Calculated properties

r2SCAN+rVV10 gives KCrBr3 (space group Cc, No. 9) a magnetization M of 0.00 μ_B/atom.
r2SCAN+U predicts that Ca4Hg3Fe2O10 (space group R-3m, No. 166) has a magnetization M of 0.00 μ_B/atom.
r²SCAN predicts that Li3As (space group P6_3/mmc, No. 194) has a magnetization M of 0.00 μ_B/atom.
LDA gives Fe(CN)2 (space group P-31m, No. 162) (remark: the magnetic order is undecided) a magnetization M of 0.00 μ_B/atom.
r²SCAN gives LiNi3O6 (space group R3, No. 146) a magnetization M of 0.10 μ_B/atom.
r²SCAN predicts that Mn5VO8 (space group F-43m, No. 216) has a magnetization M of 1.00 μ_B/atom.
HSE06 gives SrCuF5 (space group C2/c, No. 15) a magnetization M of 0.00 μ_B/atom.
r2SCAN+U+rVV10 predicts that NaCrCl3 (space group C222_1, No. 20) has a magnetization M of 0.00 μ_B/atom.
r²SCAN gives LiSi (space group I4_1/amd, No. 141) a magnetization M of 0.00 μ_B/atom.
PBE predicts that GdMgCuAu (space group F-43m, No. 216) has a magnetization M of 0.00 μ_B/atom.
r²SCAN gives Cs2NaRuF6 (space group Fm-3m, No. 225) (remark: the magnetic order is undecided) a magnetization M of 0.00 μ_B/atom.
PBE predicts that CeFe5P3 (space group Cmcm) has a magnetization M of 0.00 μ_B/atom.
r2SCAN+rVV10 gives KPt2ScS6 (space group P-31m, No. 162) a magnetization M of 0.00 μ_B/atom.
r²SCAN predicts that Cu3FePdO8 (space group R-3m, No. 166) has a magnetization M of 0.00 μ_B/atom.
r2SCAN+U predicts that BeCl2 (space group I-42d, No. 122) has a magnetization M of 0.00 μ_B/atom.
PBE gives BaYCo2O5 (space group P4/mmm, No. 123) a magnetization M of 0.00 μ_B/atom.
HSE06 gives LiVO2 (space group I4_1/a, No. 88) a magnetization M of 0.00 μ_B/atom.
r²SCAN gives Cs2BiGaI6 (space group Fm-3m, No. 225) a magnetization M of 0.00 μ_B/atom.
r²SCAN predicts that NaCa2TiO4 (space group Cmmm, No. 65) has a magnetization M of 0.00 μ_B/atom.
r2SCAN+D4 predicts that Zr4OCl4 (space group R-3m, No. 166) has a magnetization M of 0.00 μ_B/atom.
r²SCAN gives tetragonal Cu3SnS4 a magnetization M of 0.00 μ_B/atom.
r2SCAN+U gives NbSbO4 (space group Pnc2, No. 30) a magnetization M of 0.00 μ_B/atom.
HSE06 predicts that SmMnO3 (space group P6_3cm, No. 185) (remark: 4f moments left out) has a magnetization M of 0.27 μ_B/atom.
r2SCAN+U gives CoSeO3·H2O (space group P21) a magnetization M of 0.00 μ_B/atom.